Simulation summary

Task: estimate the SevenNet-0 (machine-learned potential) result for Ta4IrCd3 (space group Pmmm) (remark: doubtful: it relaxed to a cell whose proportions differ from the given one's by over 8%).
Answer: lowest optical phonon at the zone centre (negative if imaginary) -39.43 cm⁻¹

Q: What does MACE-MPA-0 (machine-learned potential) give for NpS$_2$ (space group #129)?
A: The lowest optical phonon at the zone centre (negative if imaginary) is 58.56 cm⁻¹.